Calculated properties

TaSi2 in P6222, off-center O on Si's site by PBEsol + defect scattering theory (remark: not checked against measurements; another form has nearly the same energy) -> Δρ0,avg/c in the dilute limit 49.4 μΩ cm per at.%